First-principles data

| compound | symmetry | theory | a-axis length [Å] | mass density [g/cm³] | average nearest-neighbor distance ⟨d_NN⟩ [Å] | expt. |
|---|---|---|---|---|---|---|
| ReSi | P213 | r2SCAN meta-GGA | 4.769 | 13.12 | 2.393 | a = 4.775 Å (FeSi type), density 13.4 g/cm³ (FeSi type (B20)) |